First-principles data

When a nanosheet of ordered Sn0.5Ge0.5Bi2Te4 (P-1) (1L) is calculated with HSE06@PBE, the electron affinity is 4.18 eV.
We ran DFT (LDA) on GeSiN2O(010) surface (Cc) (8.5 Å slab) and found that its electron affinity is 4.43 eV.
When HgCd2S2Se(11-20) surface (P3m1) (8.5 Å slab) is calculated with DFT (r2SCAN), the electron affinity is 4.51 eV.
When a (110) film of LiAlF4 (about 9 Å thick) is calculated with DFT (PBE), the electron affinity is 2.95 eV.